Computed values

rev-vdW-DF2 run on subsurface interstitial F under the Al/Ir-terminated IrAl(110) surface, 2.0 F atoms/nm², most stable site 2.15 to 4.3 Å deep (remark: this method missed its lab check on pure metals; reference state: has an imaginary mode, so a lower structure may lie near) finished: energy with respect to surface-adsorbed F = 5.28 eV
BEEF-vdW on rescaled rev-vdW-DF2 geometries run on subsurface interstitial F under the Ni/Si-terminated NiSi(111) surface, axes b < a < c, the most weakly bound atom of an adsorbed layer of 10.4 F atoms/nm² (8 per cell), with the others left on the surface, most stable site 2.15 to 4.3 Å deep (remark: the same calculation in rev-vdW-DF2 missed its lab check on pure metals; a host atom moved far off its site; reference state: metastable, as a structure with a displaced host atom lies lower) finished: energy with respect to surface-adsorbed F = 2.53 eV